1. MnF$_{3}$ (#191): r2SCAN+U highest magnetic moment on any atom 3.47 μB, J$_{s}$ 0.76 T, absolute spin polarisation at the Fermi level 100 %, energy of the lowest non-ferromagnetic order relative to the ferromagnetic state 18 meV per magnetic atom; vs experiment: MnF3 (monoclinic, C2/c): ordered moment 4 μB (for Mn, neutron diffraction)
2. Lu$_{6}$MnAs$_{2}$ (#189): r2SCAN ρ$_{calc}$ 9.97 g/cm³, ΔE vs. competing phases 63 meV/atom, E$_{coh}$ per atom 4.59 eV per atom
3. NaAlSe$_{2}$ (#140): HSE06 net magnetic moment μ 0.0 μB/atom
4. Sr(OH)F (#8): r2SCAN+rVV10 ρ$_{calc}$ 4.21 g/cm³, ΔE vs. competing phases 46 meV/atom, E$_{coh}$ per atom 4.82 eV per atom
5. LiAuBr$_{4}$ (#15): HSE06+D3 average volume per atom 26 Å³ per atom
6. LiO$_{3}$ (#138): r2SCAN (remark: the magnetic order is undecided) net magnetic moment μ 0.0 μB/atom
7. RbLiMgI$_{4}$ (#82), compare: mixture: LDA against the same mixture ΔE$_{LDA}$ vs. competing-phase mixture 24 meV/atom
8. Pb(AsF$_{6}$)F$_{3}$ (#15): r2SCAN average volume per atom 15 Å³ per atom
9. Sr$_{2}$CdAs$_{2}$ (#36): PBE enthalpy of formation -1.0 eV per atom
10. BaAg$_{2}$Se$_{2}$ (#164): r2SCAN average volume per atom 27 Å³ per atom
11. Na2PtC2 (P-3m1): PBE enthalpy of formation -0.1 eV per atom
12. Na2CuTaSe4 (Fddd): HSE06 average volume per atom 27 Å³ per atom
13. VReBr$_{6}$ (#58): r2SCAN+U+rVV10 theoretical band gap 1.2 eV
14. V$_{2}$BS (#194): PBE theoretical band gap 0.0 eV
15. Ba$_{2}$ZrGeO$_{6}$ (#225): r2SCAN net magnetic moment μ 0.0 μB/atom
16. PdSbO4 (I41md): r2SCAN net magnetic moment μ 0.2 μB/atom